DFT results

r2SCAN, on the structure from HSE06, of the electrons alone, at long wavelengths gives Zn2BeTe3 [Cc] a n (r²SCAN) of 2.751 and a birefringence Δn (r2SCAN) of 0.023.